Formula  Symmetry  Case  Functional  Remark  Result
4H-SiC  P6_3mc  defect pair of a C self-interstitial and a Sc substitutional on Si, Si(k) site, total magnetization 0 μ_B (q = +3) and 1 μ_B (q = +2)  HSE06  the same atoms are lower as another defect; one charge is never the lowest (negative U); an unsure charge correction  mass-weighted displacement ΔQ between charge states +3 and +2 0.89 amu^½ Å; largest atomic displacement between the +3 and +2 charge states 0.08 Å
an O vacancy near the interface of HfO2 on Ge(001)  -  3.5 Å into the amorphous HfO2 from interface 2, the lower (001) face of Ge against HfO2, at a site bonded to 3 Hf  HSE06  one site in one model; the defect moves or rebonds away from this site; a lower structure may be missing; this method missed its lab check; includes rebonding  mass-weighted displacement ΔQ between charge states +2 and 0 13.1 amu^½ Å
near-interface oxygen vacancy in a-ZrO2/a-SiO2  -  distance to interface 2 = 2.7 Å, in a-SiO2, Si coordination number 2  HSE06  one site in one model; not converged with the cell's size; this method missed its lab check; includes rebonding  mass-weighted displacement ΔQ between charge states +2 and 0 25.6 amu^½ Å
monoclinic HfO2  P21/c  La on Hf's site next to Zr on Hf's site, net spin 1 μB at charge 0 and 0 μB at charge -1  r2SCAN  -  mass-weighted displacement ΔQ between charge states 0 and -1 3.20 amu^½ Å; largest atomic displacement between the 0 and -1 charge states 0.19 Å
alpha-Al2O3  -  defect pair of interstitial H and a Mg substitutional on Al, spin-polarized, total moment 1 μB at charge state -1 and 0 μB at charge state -2, not the lowest-energy structure but a metastable one at charge state -1  HISS  one charge is never the lowest (negative U); the pair isn't bound at some charges  mass-weighted displacement ΔQ between charge states -1 and -2 2.71 amu^½ Å; largest atomic displacement between the -1 and -2 charge states 0.31 Å
2H-AlN  -  Li substitutional on Al, overall spin moment 1 μB when the defect charge is -1, 0 μB when it is -2  r2SCAN  -  mass-weighted displacement ΔQ between charge states -1 and -2 1.01 amu^½ Å; largest atomic displacement between the -1 and -2 charge states 0.22 Å
wurtzite ZnO  P63mc  P on O's site, net spin 0 μB at charge +3 and 1 μB at charge +2, in a metastable form at charge +3  r2SCAN  the same atoms are lower as another defect; it has rearranged away from the named sites; one charge is never the lowest (negative U)  mass-weighted displacement ΔQ between charge states +3 and +2 17.95 amu^½ Å; largest atomic displacement between the +3 and +2 charge states 1.78 Å
tetragonal rutile SnO2  -  vanadium substitutional on Sn, overall spin moment 1 μB when the defect charge is 0, 2 μB when it is -1  HISS  -  mass-weighted displacement ΔQ between charge states 0 and -1 1.11 amu^½ Å; largest atomic displacement between the 0 and -1 charge states 0.09 Å
rutile GeO2  -  Pt substitutional on Ge, overall spin moment 1 μB when the defect charge is +1, 0 μB when it is 0  HISS  -  mass-weighted displacement ΔQ between charge states +1 and 0 0.88 amu^½ Å; largest atomic displacement between the +1 and 0 charge states 0.06 Å
A-La2O3  -  Co substitutional on La, overall spin moment 5 μB when the defect charge is +3, 6 μB when it is +2  r2SCAN  the same atoms are lower as another defect; may be a broken-symmetry spin state; the spin is unsure; one charge would lose its carrier to a band  mass-weighted displacement ΔQ between charge states +3 and +2 4.87 amu^½ Å; largest atomic displacement between the +3 and +2 charge states 0.59 Å
rutile (TiO2)  -  Os substitutional on Ti, overall spin moment 0 μB when the defect charge is +4, 1 μB when it is +3  HISS  an unsure charge correction; depends on the cell's size  mass-weighted displacement ΔQ between charge states +4 and +3 2.61 amu^½ Å; largest atomic displacement between the +4 and +3 charge states 0.11 Å
quartz (SiO2)  P3_221  defect pair of a missing O atom and a C substitutional on O, overall spin moment 1 μB when the defect charge is -1, 0 μB when it is -2  HISS  -  mass-weighted displacement ΔQ between charge states -1 and -2 2.18 amu^½ Å; largest atomic displacement between the -1 and -2 charge states 0.29 Å